| compound | symmetry | theory | remark | net magnetic moment μ [μB per atom] |
|---|---|---|---|---|
| rhombohedral lithium holmium selenide LiHoSe₂ | R3̄m | r²SCAN+rVV10 | 4f moments left out | 0.00 |
| hexagonal lutetium aluminum oxide LuAlO₃ | P6₃/mmc | HSE06 | - | 0.00 |
| KHgSbTe3 | Pmn21 | r2SCAN | - | 0.00 |
| rhombohedral LiSc₂HfO₂N₂ | R3̄m | r²SCAN+rVV10 | - | 0.00 |
| Mo3Bi2 | I4/mmm | r2SCAN | - | 0.00 |
| hexagonal Sn₆SiO₈ | P6₃mc | r2SCAN | - | 0.00 |
| monoclinic samarium nickel titanium oxide Sm₂NiTiO₆ | P2₁/c | r²SCAN+U | 4f moments left out | 0.00 |
| rhombohedral calcium platinum oxide Ca₂Pt₃O₈ | R3̄m | r2SCAN | - | 0.00 |
| ZnSeS | P213 | r2SCAN | - | 0.00 |
| Ta6O | P-1 | r2SCAN | - | 0.00 |
| rhombohedral W₂Si₃As₃SeS₃ | R3 | r²SCAN+D4 | - | 0.00 |
| monoclinic Na₂PrAsSe₂S₂ | P2₁ | r²SCAN+rVV10 | 4f moments left out | 0.00 |